{"compound": "monoclinic Cr4AgZnTe5Se3", "space_group": "Cm, No. 8", "method": "r2SCAN", "ΔE_f [eV atom⁻¹]": -0.54}
{"compound": "Cd3HgS4", "space_group": "Pmn21", "system": "(010) surface, 14.3 Å film", "method": "HLE17", "valence band maximum below the vacuum level [eV]": 7.39}
{"compound": "tetragonal Hf2Ni9Al", "space_group": "P4/mmm, No. 123", "system": "nickel-site iron (site 3 of 4), 1 in every 36 substituted", "method": "PBEsol", "lattice constant a [Å]": 3.649, "c-axis lattice parameter [Å]": 10.76, "⟨d⟩ from the doped site to its 12 NNs [Å]": 2.598, "ΔV/V (per-atom volumes) [%]": 0.196}
{"compound": "NbMoS3Se", "space_group": "Pm", "system": "sheet, 2 layers", "method": "LDA", "remark": "doubtful", "vacuum work function [eV]": 6.08}
{"compound": "trigonal InAl5P3Sb3", "space_group": "P3m1, No. 156", "system": "indium-site cadmium, 1 in every 4 substituted", "method": "LDA", "remark": "doubtful", "total spin moment m_s of the cell [Bohr magnetons]": 0.007, "largest local spin magnetic moment μ_spin [Bohr magnetons]": 0.001}
{"compound": "orthorhombic BaZnOS", "space_group": "Pca2_1, No. 29", "system": "(100) surface, d_slab = 12.5 Å", "method": "HSE06", "calculated min. direct gap [eV]": 3.152}
{"compound": "ZrTaAlC", "space_group": "P63mc", "system": "(10-10) surface, 8.2 Å film", "method": "PBEsol", "DOS within ~0.2 eV of E_F [states/eV per atom]": 0.618}
{"compound": "hexagonal HNiOCl", "space_group": "P6_3mc, No. 186", "system": "(11-20) surface, d_slab = 8.3 Å", "method": "r2SCAN+rVV10", "magnetic moment [μ_B/atom]": 0.50}
{"compound": "AgAlS2", "space_group": "Pna21", "system": "(010) surface, 11.8 Å film", "method": "HSE06", "valence band maximum below the vacuum level [eV]": 6.82}
{"compound": "monoclinic ordered ZnS0.5Te0.5", "space_group": "Cm, No. 8", "system": "neutral hydrogen in an interstitial position, supercell size: 36 atoms, reference: pure elements", "method": "LDA", "remark": "doubtful: it includes the strain energy of another functional's geometry", "ΔE_f [eV]": 1.28}
{"compound": "hexagonal HfTiAsP", "space_group": "P-6m2, No. 187", "system": "hafnium-site scandium, 1 in every 8 substituted", "method": "PBEsol", "ΔE_sub [eV]": -0.36}
{"compound": "rhombohedral AuAg3In", "space_group": "R3m, No. 160", "system": "(11-20) surface, d_slab = 10.4 Å", "method": "PBEsol", "surface energy σ [J m-2]": 0.86}
{"compound": "monoclinic PbCd5S2Se4", "space_group": "Cm, No. 8", "system": "neutral cadmium vacancy (site 5 of 5), supercell size: 36 atoms, reference: pure elements", "method": "PBEsol", "ΔE_f [eV]": 2.57}
{"compound": "D022 TaPd3", "space_group": "I4/mmm, No. 139", "method": "BLYP", "DOS within ~0.4 eV of E_F [states/eV per atom]": 0.420}
{"compound": "tetragonal TaNbCo3Al3", "space_group": "P4mm, No. 99", "system": "cobalt-site gold (next to 4 Al, 4 Co and 4 Ta), 1 in every 12 substituted", "method": "PBEsol", "ΔE_sub [eV]": 0.23}
{"compound": "rhombohedral Ge9C", "space_group": "R3m, No. 160", "system": "(11-20) surface, d_slab = 7.8 Å", "method": "vdW-DF3-opt2", "remark": "doubtful: it includes the strain energy of another functional's geometry", "surface energy σ [J m-2]": 0.91}
{"compound": "monoclinic HfVSe4", "space_group": "P2_1/m, No. 11", "system": "freestanding sheet, 1L", "method": "HSE06+D3(BJ)", "remark": "doubtful: it includes the strain energy of another functional's geometry", "ΔE_f [eV atom⁻¹]": -0.99}
{"compound": "trigonal InGaSeTe", "space_group": "P3m1, No. 156", "system": "freestanding sheet, 2 ML", "method": "rVV10", "remark": "doubtful", "valence band maximum below the vacuum level [eV]": 5.63}
{"compound": "orthorhombic AlCoNiCu", "space_group": "Pmmm, No. 47", "method": "PBEsol", "DOS within ~0.4 eV of E_F [states/eV per atom]": 0.850, "near-E_F spin polarization [%]": -39.24, "largest local spin magnetic moment μ_spin [Bohr magnetons]": 0.758}
{"compound": "orthorhombic SrPb3S4", "space_group": "Cmmm, No. 65", "system": "sulfur-site phosphorus (next to 5 Pb and 1 Sr), 1 in every 16 substituted", "method": "PBEsol", "ΔE_sub [eV]": 2.07}
{"compound": "hexagonal Fe3Al2Si", "space_group": "P6_3/mmc, No. 194", "method": "r2SCAN", "ΔE_f [eV atom⁻¹]": -0.25}
{"compound": "orthorhombic Ti5Mo3N4", "space_group": "Pmm2, No. 25", "system": "neutral nitrogen vacancy (next to 5 Mo and 1 Ti), supercell size: 24 atoms, reference: pure elements", "method": "HSE06", "remark": "doubtful: it includes the strain energy of another functional's geometry", "ΔE_f [eV]": 1.69}
{"compound": "trigonal Pd6NiAu2Sn6", "space_group": "P3m1, No. 156", "system": "tin-site indium (site 4 of 6), 1 in every 18 substituted", "method": "LDA", "DOS within ~0.4 eV of E_F [states/eV per atom]": 0.424}
{"compound": "La9AlSn2", "space_group": "P4/mmm", "system": "As substituting for Sn, 1 in 4", "method": "r2SCAN", "lattice constant a [Å]": 4.991, "c-axis lattice parameter [Å]": 15.00, "⟨d⟩ from the doped site to its 12 NNs [Å]": 3.474, "ΔV/V (per-atom volumes) [%]": -2.048}
{"compound": "triclinic BaSn2Te3", "space_group": "P-1, No. 2", "system": "(010) surface, d_slab = 14.0 Å", "method": "HSE12s", "calculated min. direct gap [eV]": 1.151}
{"compound": "hexagonal TaW3S2Se6", "space_group": "P-6m2, No. 187", "system": "neutral antisite selenium on the sulfur sublattice, supercell size: 48 atoms, reference: pure elements", "method": "r2SCAN", "remark": "doubtful: it includes the strain energy of another functional's geometry", "ΔE_f [eV]": 0.40}
{"compound": "orthorhombic Cs2Te3", "space_group": "Immm, No. 71", "system": "neutral tellurium vacancy (4-fold site), Cs-rich environment, 35 atoms per supercell", "method": "PBEsol", "ΔE_f [eV]": 0.41}
{"compound": "monoclinic Sr2MgPoO6", "space_group": "C2/m, No. 12", "system": "polonium-site bismuth, 1 in every 4 substituted", "method": "r2SCAN", "lattice constant a [Å]": 9.952, "b [Å]": 5.707, "c-axis lattice parameter [Å]": 5.791, "⟨d⟩ from the doped site to its 6 NNs [Å]": 2.081, "ΔV/V (per-atom volumes) [%]": 0.398}
{"compound": "tetragonal W3Si4", "space_group": "I4/mmm, No. 139", "method": "PET-MAD-S 1.6 (machine-learned potential)", "remark": "without LO-TO splitting", "highest phonon wavenumber at q = 0 (without LO–TO splitting) [cm-1]": 436}
{"compound": "FeCo4Al5", "space_group": "P4/mmm", "method": "PBEsol", "bulk modulus B [GPa]": 194}
{"compound": "tetragonal Y2Co2Ga", "space_group": "P4/mbm, No. 127", "system": "neutral antisite cobalt on the gallium sublattice, supercell size: 30 atoms, reference: pure elements", "method": "r2SCAN+rVV10", "ΔE_f [eV]": 1.78}
{"compound": "tetragonal ZrTi2Fe2Cu", "space_group": "I4mm, No. 107", "method": "EAM (force field)", "shear modulus (VRH average) [GPa]": 50.14, "modulus of elasticity (Hill average) [GPa]": 134.2, "Γ-point frequency of the computational cell's topmost phonon branch [cm-1]": 293.4, "enthalpy of mixing ΔH_mix from the P4/mmm end members Zr3Fe2Cu and Ti3Fe2Cu [meV/atom]": -39.13, "ν_H": 0.339, "isotropic aggregate V_P [km s⁻¹]": 5.482}